Computed values

According to hybrid DFT (HSE06), N_O in rutile SnO₂ [P4₂/mnm] (total magnetic moment 0 μB for q = +5 and 1 μB for q = +4) (remark: it has rearranged away from the named sites; the same atoms are lower as another defect; an unsure charge correction) has an E(4+/5+) - E_VBM of 0.33 eV and an E_CBM - E(4+/5+) of 2.53 eV.